DFT results

crystal  space group  system  theory  result
TaSc3N4  P63/mmc, hexagonal  -  r2SCAN  K0 252 GPa
C36 NbZn2  P63/mmc  (10-10) surface  r2SCAN  specific surface energy 2.1 J m⁻²
V2TiO4  Cmmm, orthorhombic  -  r²SCAN+U  shear modulus G 81 GPa; modulus of elasticity in tension 200 GPa
CsCl-type AuMg(221) surface  -  -  r2SCAN  specific surface energy 1.0 J m⁻²